Computed values

Within DFT-PBEsol, hexagonal ZnCaOTe [P6₃mc] is found to have an effective mass of electrons of 0.23 m_0.